Calculated properties

Q: What does r²SCAN give for Ba2Mg4Sn3Ge [P-4m2, #115]?
A: The average volume per atom is 28.3 Å3/atom.

Q: What does r²SCAN give for ThCo2Si2 [I4/mmm, #139]?
A: The free-carrier plasma frequency is 4.28 eV, the rms band velocity at the Fermi level is 4.55 ×10⁵ m/s, the product of resistivity and mean free path is 13.1 ×10⁻¹⁶ Ω m², the lowest plasma frequency ωp is 3.78 eV, the largest principal plasma frequency is 5.13 eV and the ρλ along the most favorable axis is 9.78 ×10⁻¹⁶ Ω m².

Task: estimate the r²SCAN result for PuP4O12 [P-1, #2].
Answer: distance between the nearest phosphorus and oxygen atoms 1.48 Å and distance between the nearest plutonium and oxygen atoms 2.29 Å

Task: estimate the GW (G0W0@r2SCAN) result for Zn3BeSe4 [I-42m, #121].
Answer: computed band gap 3.39 eV

Q: What does r²SCAN give for the 119Sn Mössbauer spectrum of MgPd4Sn3 [I4/mmm, #139]?
A: The average Mössbauer isomer shift (IS) referenced to CaSnO3 or SnO2 is 1.85 mm/s.

Task: estimate the r²SCAN result for TaNi6Zn [P-6m2, #187].
Answer: spectral width of the hyperbolic regime 0.00 eV and avg. Im ε_inter for λ from 800 to 2500 nm 57

Task: estimate the r²SCAN result for NdRu2P2 [I4/mmm, #139].
Answer: imaginary part of the interband dielectric function at 3 eV 12 and imaginary part of the interband dielectric function at 5 eV 10

Task: estimate the r2SCAN+rVV10 result for La3MgAlSe7 [P63, #173].
Answer: distance between the nearest aluminum and selenium atoms 2.35 Å, distance between the nearest magnesium and selenium atoms 2.71 Å and distance between the nearest lanthanum and selenium atoms 2.99 Å

Task: estimate the r2SCAN+rVV10 result for C26H10F2N4S2 [P-1].
Answer: elastic stiffness C24 0.4 GPa, elastic stiffness C25 -1.9 GPa, elastic stiffness C26 4.6 GPa, elastic stiffness C34 -1.9 GPa, elastic stiffness C35 -5.5 GPa and elastic stiffness C36 5.0 GPa

Task: estimate the HSE result for CeAuO [P4/nmm, #129].
Answer: largest unsigned sphere-projected magnetic moment among cerium sites 0.90 μ_B

Task: estimate the r²SCAN result for LaPdAlSi2 [I-4m2, #119].
Answer: R(450 nm) 52 %, R(550 nm) 46 %, R(633 nm) 48 % and R(650 nm) 49 %

Task: estimate the r2SCAN+rVV10 result for C10H4I2O3 [P-1, #2].
Answer: mh* at 19° from [1−1−1] 1.7 m₀, valence-band hole effective mass at an angle of 18° to a 2.9 m₀ and hole effective mass at 19 degrees from the direction perpendicular to the ab plane 6.4 m₀

Q: What does HSE give for C4H10TeS2Br4 [P1, #1]?
A: The computed band gap is 2.93 eV.

Task: estimate the r²SCAN result for Sr9In3O2 [P-3m1, #164].
Answer: strontium 4d density of states at the Fermi energy per eV per strontium atom 0.54, indium 5s density of states at the Fermi energy per eV per indium atom 0.008, indium 5p density of states at the Fermi energy per eV per indium atom 1.23 and oxygen 2p density of states at the Fermi energy per eV per oxygen atom 0.004

Task: estimate the r²SCAN result for CrCo2ZnC [P4/mmm, #123].
Answer: avg. Im ε_inter for λ from 800 to 2500 nm 21

Q: What does r2SCAN+rVV10 give for C16H12CdN6S4 [P21/c]?
A: The average electron effective mass is 8.90 m₀.